GGA-PBEsol run on tetragonal PbAg2O2 in I41/amd (remark: doubtful) finished: hole eff. mass (directional harmonic avg.) = 0.558 m₀
GW (G0W0 from PBE) run on cubic perovskite LiNbO3 finished: theoretical minimum direct band gap = 3.567 eV [expt.: LiNbO3 (R3c): smallest direct gap = 3.9 eV (single crystal, 298 K, direct transition)]
GGA-PBE run on monoclinic Sc2GaAl3N6 in Cm, +2% biaxial strain in the (100) plane finished: maximum distance from Al to its first-shell neighbors = 2.210 Å, strain along the (100) plane normal = -0.715 %
GGA-PBE run on Ge2MoCrTe6, freestanding sheet finished: ionisation energy = 5.0 eV
GGA-PBE run on rhombohedral Pd5BiSn in R3m finished: formation energy = -0.3 eV/atom
r2SCAN meta-GGA run on W3Pt in Pm-3m finished: density of states N(E) averaged over approximately EF ± 0.2 eV = 0.672 states/eV per atom, average electron speed at the Fermi level = 6.644 10⁵ m/s
DFT-LDA run on monoclinic MoSeS in C2/m, +2% biaxial strain in the (100) plane, other dimensions held (remark: doubtful) finished: conduction-band effective mass = 0.69 m₀
PBE+D3(BJ) run on trigonal ZrSnSe4 in P-3m1, -1% biaxial strain in the (0001) plane (remark: doubtful: the gap is so narrow that the bands may be crossed or inverted) finished: theoretical minimum direct band gap = 0.820 eV
GGA-PBE run on tetragonal Ti2Cr2Ni4Si7 in I4/mmm finished: lattice parameter a = 12.40 Å, cell parameter along the c axis = 4.861 Å
PBE+D3(BJ) run on trigonal In3GaSe4 in P3m1, +1% uniaxial strain along [0001], other dimensions held (remark: without LO-TO splitting) finished: top zone-centre optical mode = 256 cm-1
GGA-PBE run on monoclinic In5As3Sb2 in C2 finished: V/N = 32 A^3/atom
MACE-MPA-0 (machine-learned potential) run on L12 CuNi3 (remark: without LO-TO splitting) finished: top zone-centre optical mode = 262 cm-1
GGA-PBEsol run on Ba2PbMoO6 in P4/mmm finished: density of states N(E) averaged over approximately EF ± 0.2 eV = 0.413 states/eV per atom, largest atomic spin magnetic moment = 0.000 μB
GGA-PBE run on rhombohedral RbLaS2 in R-3m, +1.6% uniaxial strain along [0001] finished: hole eff. mass (directional harmonic avg.) = 0.788 m₀
DFT-LDA run on trigonal HfTe2 in P-3m1, at 6 GPa finished: density of states N(E) averaged over approximately EF ± 0.2 eV = 0.325 states/eV per atom, average electron speed at the Fermi level = 6.572 10⁵ m/s
GGA-PBE run on tetragonal Ba4Fe2CuBi8 in I-42m finished: largest atomic spin magnetic moment = 2.730 μB